DFT results

Task: estimate the optB88-vdW//rev-vdW-DF2 result for the reaction SiCl* → Cl* + Si* on Si-terminated NbSi2(10-12) precovered with 3.9 N per nm² (1.53 nm² cell) (remark: the same calculation in rev-vdW-DF2 missed its lab check on clean surfaces' barriers; the layer has a lower arrangement that the search missed; the surface itself rearranges; the search may have missed a lower arrangement of the layer).
Answer: ETS(covered) − ETS(clean), both relative to the gas phase -0.05 eV

Task: estimate the optB88-vdW//rev-vdW-DF2 result for the reaction Ru(EtCp)(dmpd)* → Ru(EtCp)* + dmpd* on Ru(10-15) precovered with 5.9 O per nm² (1.69 nm² cell, dmpd: 2,4-dimethylpentadienyl) (remark: the same calculation in rev-vdW-DF2 missed its lab check on clean surfaces' barriers; the barrier may be far too high, as the path may not begin at the reactant's lowest pose; the layer rearranges into a higher form than its reference, and a lower one may exist; the search may have missed a lower arrangement of the layer; the clean surface was searched harder than the layer).
Answer: ETS(covered) − ETS(clean), both relative to the gas phase 1.38 eV

Q: What does optB88-vdW//rev-vdW-DF2 give for the conversion of adsorbed 1,3-cyclohexadiene into cyclo[CH2CHCHCHCHCH]* and H* on Rh(111) precovered with 3.0 PF3/nm² (1.01 nm² cell, chd: 1,3-cyclohexadiene) (remark: the same calculation in rev-vdW-DF2 missed its lab check on clean surfaces' barriers; the saddle is mainly another motion than the bond's breaking; the clean surface's value is doubtful)?
A: The ETS(covered) − ETS(clean), both relative to the gas phase is 0.11 eV.

Task: estimate the RPBE//rev-vdW-DF2 result for the reaction SiH3CH3* → CH3* + SiH3* on Si-terminated NiSi2(111) precovered with 15.6 Ni per nm² (1.15 nm² cell) (remark: it binds differently on the clean surface).
Answer: ETS(covered) − ETS(clean), both relative to the gas phase -1.92 eV

Task: estimate the RPBE//rev-vdW-DF2 result for MoOCl4* → MoCl4* + O* on I-precovered, Si-terminated tetragonal MoSi2(112) (5.6 I/nm²) (1.24 nm² cell) (remark: the barrier may be too high, as the path starts above the reactants' lowest state; the surface itself rearranges; the layer rearranges into a higher form than its reference, and a lower one may exist; the search may have missed a lower arrangement of the layer; it binds differently on the clean surface; the clean surface's value is doubtful).
Answer: ETS(covered) − ETS(clean), both relative to the gas phase 3.99 eV

Task: estimate the RPBE//rev-vdW-DF2 result for the reaction Si2Cl6* → 2 SiCl3* on Co/Si-terminated CoSi(100) precovered with 0.6 iPr-dad per nm² (1.56 nm² cell, iPr-dad: 1,4-diisopropyl-1,4-diazabutadiene) (remark: the saddle is mainly another motion than the bond's breaking; the clean surface's cell may differ in width; further bonds break past the saddle).
Answer: ETS(covered) − ETS(clean), both relative to the gas phase 0.16 eV

Q: What does rev-vdW-DF2 give for the reaction Co(tmeda)Cl2* + Si* → Co(tmeda)Cl* + SiCl* on Si-terminated CoSi2(111) precovered with 16.1 Si per nm² (1.49 nm² cell, tmeda: tetramethylethylenediamine) (remark: this method missed its lab check on clean surfaces' barriers; the barrier may be too low, as DFT didn't follow the whole path; the clean surface was searched harder than the layer; only an estimate, as no saddle converged; a reactant or product has no intact minimum; it binds differently on the clean surface)?
A: The ETS(covered) − ETS(clean), both relative to the gas phase is 1.39 eV.

Q: What does optB88-vdW//rev-vdW-DF2 give for the reaction SiH2I2* → SiHI2* + H* on Ru/Si-terminated CsCl-type RuSi(110) precovered with 5.1 I per nm² (0.97 nm² cell) (remark: the same calculation in rev-vdW-DF2 missed its lab check on clean surfaces' barriers; it binds differently on the clean surface; the clean surface's value is doubtful)?
A: The ETS(covered) − ETS(clean), both relative to the gas phase is 1.60 eV.

Q: What does rev-vdW-DF2 give for the reaction Al(CH3CH(CH2)CH3)3* → Al(CH3CH(CH2)CH3)2* + CH3CH(CH2)CH3* on Al-terminated RuAl(100) precovered with 2.5 (Cp) per nm² (1.61 nm² cell) (remark: this method missed its lab check on clean surfaces' barriers; the clean surface was searched harder than the layer; it binds differently on the clean surface)?
A: The ETS(covered) − ETS(clean), both relative to the gas phase is 0.82 eV.

Q: What does RPBE//rev-vdW-DF2 give for adsorbed AlI3 → adsorbed AlI2 + adsorbed I on Al/Sc-terminated Al3Sc(111) bearing 2.5 acac ligands per nm² (2.03 nm² cell, acac: acetylacetonate) (remark: the layer rearranges into a higher form than its reference, and a lower one may exist; the clean surface's cell may differ in width)?
A: The ETS(covered) − ETS(clean), both relative to the gas phase is 2.19 eV.

Task: estimate the RPBE//rev-vdW-DF2 result for the reaction Ir(cod)(Cp)* + O* → Ir(cyclo[CCHCHCHCH])(cod)* + OH* on Ir(211) precovered with 7.7 O per nm² (1.82 nm² cell, cod: 1,5-cyclooctadiene) (remark: the barrier may be too low, as DFT didn't follow the whole path; the clean surface was searched harder than the layer; it binds differently on the clean surface; the clean surface's cell may differ in width).
Answer: ETS(covered) − ETS(clean), both relative to the gas phase 1.65 eV

Q: What does rev-vdW-DF2 give for the transfer of one chlorine atom from RhCl2* to the surface, leaving RhCl*, on RhAl(110) (Al/Rh-terminated, 7.9 preadsorbed CH/nm²) (1.01 nm² cell) (remark: this method missed its lab check on clean surfaces' barriers; the barrier may be too high, as the path starts above the reactants' lowest state; the saddle has no imaginary mode on a rigid slab; the surface itself rearranges; the layer rearranges into a higher form than its reference, and a lower one may exist; the search may have missed a lower arrangement of the layer; the barrier may be too low, as DFT didn't follow the whole path)?
A: The ETS(covered) − ETS(clean), both relative to the gas phase is -0.12 eV.

Task: estimate the r²SCAN+rVV10//rev-vdW-DF2 result for the reaction Ni(CH2CHCH2)(Cp)* → Ni(Cp)* + CH2CHCH2* on Ni-terminated δ-Ni2Si(100) (axes b < a < c) precovered with 3.8 Cl per nm² (1.05 nm² cell) (remark: the same calculation in rev-vdW-DF2 missed its lab check on clean surfaces' barriers; the barrier may be too high, as the path starts above the reactants' lowest state; the layer rearranges into a higher form than its reference, and a lower one may exist; the clean surface's value is doubtful).
Answer: ETS(covered) − ETS(clean), both relative to the gas phase 1.27 eV

Q: What does optB88-vdW//rev-vdW-DF2 give for Al(CH3)2Cl* → Al(CH3)2* + Cl* on C-precovered, Al-terminated Al3Ta(110) (8.6 C/nm²) (1.4 nm² cell) (remark: the same calculation in rev-vdW-DF2 missed its lab check on clean surfaces' barriers; the layer has a lower arrangement that the search missed; the surface itself rearranges; may include a further rebuilding of the surface; the clean surface was searched harder than the layer; the clean surface's value is doubtful; further bonds break past the saddle)?
A: The ETS(covered) − ETS(clean), both relative to the gas phase is -1.63 eV.

Q: What does rev-vdW-DF2 give for bond scission in Mo(C6H6)2* to give Mo(C6H6)* and C6H6* on Mo(110) with a pre-existing NH adlayer of density 9.1 nm⁻² (1.75 nm² cell) (remark: this method missed its lab check on clean surfaces' barriers; the layer has a lower arrangement that the search missed; the barrier may be too high, as the path starts above the reactants' lowest state; the saddle has no imaginary mode on a rigid slab; the clean surface's value is doubtful; DFT didn't follow the whole path; it binds differently on the clean surface)?
A: The ETS(covered) − ETS(clean), both relative to the gas phase is 1.79 eV.

Q: What does optB88-vdW//rev-vdW-DF2 give for the reaction Cu(hfac)(cod)* → Cu(cyclo[CH2CH2CHCHCH2CHCHCH])(hfac)* + H* on Al-terminated θ-CuAl2(001) precovered with 1.6 hfac per nm² (1.83 nm² cell, cod: 1,5-cyclooctadiene, hfac: hexafluoroacetylacetonate) (remark: the same calculation in rev-vdW-DF2 missed its lab check on clean surfaces' barriers; the barrier may be far too high, as the path may not begin at the reactant's lowest pose; the surface itself rearranges; the layer rearranges into a higher form than its reference, and a lower one may exist; the barrier may be too low, as DFT didn't follow the whole path; it binds differently on the clean surface)?
A: The ETS(covered) − ETS(clean), both relative to the gas phase is 1.04 eV.

Task: estimate the optB88-vdW//rev-vdW-DF2 result for the reaction SiH3CH3* → CH3* + SiH3* on Si-terminated C54-TiSi2(111) precovered with 8.8 Br per nm² (1.36 nm² cell) (remark: the same calculation in rev-vdW-DF2 missed its lab check on clean surfaces' barriers; the layer has a lower arrangement that the search missed; the surface itself rearranges; the search may have missed a lower arrangement of the layer; may include a further rebuilding of the surface; the layer is metastable; only an estimate, as no saddle converged; it binds differently on the clean surface).
Answer: ETS(covered) − ETS(clean), both relative to the gas phase 1.56 eV

Task: estimate the optB88-vdW//rev-vdW-DF2 result for the reaction SiH3CH3* → CH3* + SiH3* on Si-terminated PtSi(011) (axes b < a < c) precovered with 5.1 F per nm² (1.58 nm² cell) (remark: the same calculation in rev-vdW-DF2 missed its lab check on clean surfaces' barriers; it binds differently on the clean surface).
Answer: ETS(covered) − ETS(clean), both relative to the gas phase 0.71 eV

Task: estimate the r²SCAN+rVV10//rev-vdW-DF2 result for the reaction Ni(EtCp)2* → Ni(EtCp)* + (EtCp)* on Al/Ni-terminated NiAl(110) precovered with 12.2 Al per nm² (1.64 nm² cell) (remark: the same calculation in rev-vdW-DF2 missed its lab check on clean surfaces' barriers; DFT didn't follow the whole path; it binds differently on the clean surface; the clean surface's value is doubtful).
Answer: ETS(covered) − ETS(clean), both relative to the gas phase -0.55 eV

Task: estimate the optB88-vdW//rev-vdW-DF2 result for Si2H6* + Cl* → SiH3SiH2* + HCl* on Si-terminated TaSi2(10-12) with a Cl precoverage of 9.2 per nm² (1.53 nm² cell) (remark: the same calculation in rev-vdW-DF2 missed its lab check on clean surfaces' barriers; the layer has a lower arrangement that the search missed; the barrier may be too high, as the path starts above the reactants' lowest state; the surface itself rearranges; may include a further rebuilding of the surface; the layer is metastable; the clean surface was searched harder than the layer; it binds differently on the clean surface).
Answer: ETS(covered) − ETS(clean), both relative to the gas phase 2.81 eV

Task: estimate the r²SCAN+rVV10//rev-vdW-DF2 result for Si3H8* → SiH3SiH2SiH2* + H* on the Si-terminated tetragonal WSi2(112) surface with 9.6 CO/nm² preadsorbed (1.24 nm² cell) (remark: the same calculation in rev-vdW-DF2 missed its lab check on clean surfaces' barriers; the layer has a lower arrangement that the search missed; the surface itself rearranges; counts from the reactant's rearranged layer; the top may be too high, as its layer is in a higher form than the reactant's; the search may have missed a lower arrangement of the layer; may include a further rebuilding of the surface; the layer is metastable; only an estimate, as no saddle converged; it binds differently on the clean surface; the top lies below the separated reactants or products).
Answer: ETS(covered) − ETS(clean), both relative to the gas phase 1.06 eV

Task: estimate the rev-vdW-DF2 result for the transfer of one chlorine atom from SiH3Cl* to the surface, leaving SiH3*, on NiSi(111) (Ni/Si-terminated, 2.6 preadsorbed PF3/nm²) (1.16 nm² cell) (remark: this method missed its lab check on clean surfaces' barriers; the clean surface was searched harder than the layer).
Answer: ETS(covered) − ETS(clean), both relative to the gas phase 0.09 eV

Task: estimate the optB88-vdW//rev-vdW-DF2 result for the elementary step SiH3N(CH3)2* → SiH2N(CH3)2* + H* on the Si-terminated (110) surface of Mo3Si at a preadsorbed Si coverage of 8.9 nm⁻² (1.35 nm² cell) (remark: the same calculation in rev-vdW-DF2 missed its lab check on clean surfaces' barriers; it binds differently on the clean surface).
Answer: ETS(covered) − ETS(clean), both relative to the gas phase 1.57 eV

Task: estimate the RPBE//rev-vdW-DF2 result for the reaction AlH(CH3)2* → Al(CH3)2* + H* on Al-terminated γ-TiAl(110) precovered with 7.3 Br per nm² (1.37 nm² cell) (remark: the layer has a lower arrangement that the search missed; the barrier may be too high, as the path starts above the reactants' lowest state; the saddle has no imaginary mode on a rigid slab; the surface itself rearranges; may include a further rebuilding of the surface; it binds differently on the clean surface).
Answer: ETS(covered) − ETS(clean), both relative to the gas phase 1.47 eV